Simulation summary

Task: estimate the r2SCAN result for BaAg$_{2}$VSe$_{4}$ (barium silver vanadium selenide) in I222.
Answer: magnetization M 0.14 μB per atom